r2SCAN predicts that tetragonal YBaSe₂H (P4/mmm) (at the lattice parameters of BaYSe₂F) has a calculated E_gap of 1.96 eV. PBEsol+D3(BJ) gives CaLaAl4 (F-43m) a calculated E_gap of 0.00 eV. LDA predicts that NbSn2 (Fddd) (at 3 GPa) has a calculated E_gap of 0.00 eV. Measurements on NbSn2 (Fddd) at ambient pressure find a band gap of 0 eV (a metal, no gap). HSE06 predicts that tetragonal TeO₂Br₂ (P4/mmm) has a calculated E_gap of 0.00 eV.